Computed values

According to rMS-RPBEl, C<sub>6</sub>H<sub>8</sub>Al<sub>2</sub>O<sub>4</sub> [P-1, #2] (remark: doubtful) has a directionally averaged hole effective mass (harmonic mean) of 1.281 m₀.